| formula | system | functional | remark | harmonic wavenumber [1/cm] |
|---|---|---|---|---|
| amorphous SiO2 slab bearing 4.1 OH per square nanometer of surface | band of the Si-O stretch of O bonded to Hf and Si (mixed with the Si-O stretch of OH bonded to Si; the higher in wavenumber of 2 such; one mode per cell) at the reacting site after the step O-H* + (O)2Hf(C5H5)(NMe2)* → (O)3Hf(C5H5)* + HNMe2 (earlier: HfCp(NMe2)3 binds at O-H and loses NMe2 as HNMe2, then the grafted group loses NMe2 as HNMe2 to another O-H), in-plane cell area of 1.5 nm² | PBEsol | such values missed their lab check in r2SCAN+rVV10; one small patch, and a learned potential made the glass; the product may have lower forms | 1004 |